DFT results

- Tc2CoRu [Cmcm], pH: 0, face: (0 0 1): RPBE potential at which OH adsorbs in RPBE -0.34 V, electrosorption valency of OH in RPBE -1.3
- LuRh2Pb(331) surface [Fm-3m]: DFT (PBEsol) work function 3.58 eV